First-principles data

4H-CSi (space group P6_3mc), substitutional Ti on the Si site adjacent to substitutional Sc on the Si site, 4H polytype, charge 0, spin 1/2, on the quasi-cubic site of Si and the quasi-cubic site of Si, about C1 symmetry, nucleus: Si with 4 C at 1.87 to 1.88 Å, 1.87 Å from the atom with the most spin
functional: hybrid DFT (HSE06)
remark: the isotropic part lacks core polarization
isotropic ²⁹Si hyperfine parameter A_iso: 29.3 MHz
anisotropic ²⁹Si hyperfine constant b (A∥ = a + 2b): 0.75 MHz

beta-Si3N4 (space group P63/m), C on Si's site next to Hf on Si's site, charge -3, spin 1/2, about C1 symmetry, nucleus: Si with 4 N at 1.77 to 1.91 Å and 1 C at 1.93 Å, 1.93 Å from the atom with the most spin
functional: PBEsol on HSE06 geometries
remark: the isotropic part lacks core polarization
isotropic ²⁹Si hyperfine parameter A_iso: 8.84 MHz
anisotropic ²⁹Si hyperfine constant b (A∥ = a + 2b): 0.95 MHz

zinc-blende Si0.5Ge0.5, substitutional Mn on the Si site, an ordered alloy, charge -2, spin 5/2, about Td symmetry, nucleus: Si with 4 Ge at 2.37 to 2.41 Å, 3.94 Å from the atom with the most spin, mean of 12 alike
functional: DD-PBE0 on HSE06 geometries
remark: the isotropic part lacks core polarization
isotropic ²⁹Si hyperfine parameter A_iso: -5.57 MHz
anisotropic ²⁹Si hyperfine constant b (A∥ = a + 2b): -0.41 MHz

diamond cubic Si (space group Fd-3m), Zn on Si's site next to interstitial Cr, charge +1, spin 3/2, about C3v symmetry, nucleus: Si with 4 Si at 2.34 to 2.40 Å and 1 Cr at 2.57 Å, 2.57 Å from the atom with the most spin, mean of 3 alike
functional: PBEsol on HSE06 geometries
remark: may be spin-contaminated; the isotropic part lacks core polarization
isotropic ²⁹Si hyperfine parameter A_iso: 5.30 MHz
anisotropic ²⁹Si hyperfine constant b (A∥ = a + 2b): 1.37 MHz

low quartz (O2Si), substitutional Sn on the Si site adjacent to substitutional Al on the Si site, charge 0, spin 1/2, about C1 symmetry, nucleus: Si with 4 O at 1.59 to 1.62 Å, 3.34 Å from the atom with the most spin
functional: hybrid DFT (HSE06)
remark: HSE06, which gave the structure, may spread the hole too far; the isotropic part lacks core polarization
isotropic ²⁹Si hyperfine parameter A_iso: 1.38 MHz
anisotropic ²⁹Si hyperfine constant b (A∥ = a + 2b): -0.38 MHz

alpha-Al2O3 (space group R-3c), substitutional Si on the Al site adjacent to substitutional Hf on the Al site, charge -1, spin 1/2, about C3 symmetry, nucleus: Si with 3 O at 1.87 Å, part of the defect and with the most spin
functional: PBEsol on HSE06 geometries
remark: this charge is never the stable one; the isotropic part lacks core polarization
isotropic ²⁹Si hyperfine parameter A_iso: -743 MHz
anisotropic ²⁹Si hyperfine constant b (A∥ = a + 2b): -55.8 MHz

tetragonal HfO4Si (space group I4_1/amd), substitutional Ti on the Hf site adjacent to Si on the Hf site, charge -1, spin 1/2, about Cs symmetry, nucleus: Si with 4 O at 1.62 to 1.63 Å, 3.41 Å from the atom with the most spin
functional: hybrid DFT (HSE06)
remark: the isotropic part lacks core polarization
isotropic ²⁹Si hyperfine parameter A_iso: -6.15 MHz
anisotropic ²⁹Si hyperfine constant b (A∥ = a + 2b): -0.73 MHz

zircon-type O4SiZr, Si monovacancy adjacent to substitutional P on the Si site, charge 0, spin 1/2, about Cs symmetry, nucleus: Si with 4 O at 1.62 to 1.64 Å, 4.32 Å from the atom with the most spin, mean of 2 alike
functional: r²SCAN on HSE06 geometries
remark: the isotropic part lacks core polarization
isotropic ²⁹Si hyperfine parameter A_iso: 0.74 MHz
anisotropic ²⁹Si hyperfine constant b (A∥ = a + 2b): -0.13 MHz